Simulation summary

| Formula | Space group | Case | Method | Remark | WF [eV] |
|---|---|---|---|---|---|
| HfSTe | - | substitutional Lu on the Hf site (12-fold site) in a sheet, substitution level 1/12 | PBEsol | doubtful | 5.21 |
| (110) intermetallic HfZrAg surface | P4/mmm | 9.0 Å thick | r2SCAN+SOC | - | 3.81 |
| intermetallic Mg₂PdSn₂ | - | (101) slab, thickness t ≈ 9 Å (ordered-cell indices), In substitution at the outermost Mg sites | optB88-vdW | - | 4.30 |
| TiIrCoSi (titanium iridium cobalt silicide) | F4̄3m | (110) facet, 6.3 Å thick | LDA | not the ground state | 4.70 |
| purple plague | - | (311) slab, around 13 angstroms thick, outermost aluminum swapped out for tin | PBEsol | - | 4.65 |
| (101) intermetallic FePt₄Zn surface | P4/mmm | 10.6 Å thick | r2SCAN | - | 4.85 |
| LuFe₂Si₂ (lutetium iron silicide) | I4/mmm | (100) facet, 7.7 Å thick | PBEsol | - | 4.45 |
| (110) intermetallic ZrRhZnIn surface | F4̄3m | 4.6 Å thick | r2SCAN+SOC | - | 4.30 |
| (010) intermetallic V₅Ru₆Zn surface | Cmmm | 12.6 Å thick | HSE06 | - | 4.98 |
| WMo₂O₆ (tungsten molybdenum oxide) | P4₂/mnm | (100) facet, 9.8 Å thick | HSE03 | - | 6.30 |
| (110) intermetallic Nb₄RhPt₃ surface | P4/mmm | 5.9 Å thick | HSE06 | - | 4.52 |
| CaPtGe (calcium platinum germanide) | Imm2 | (100) facet, 6.5 Å thick | HSE06 | - | 3.69 |
| (110) intermetallic Sc₅RhGa₄ surface | P4/mmm | 9.3 Å thick | WC | - | 3.44 |
| RhCo2Ni | I4/mmm | (100) surface, 5.4 Å film | PBEsol | - | 4.93 |
| MgScZr | - | (100) film, about 8 Å thick, with Li for the outermost Mg | PBEsol | - | 3.17 |
| TiAlN (titanium aluminum nitride) | I4̄m2 | (100) facet, 8.3 Å thick | r2SCAN | - | 3.41 |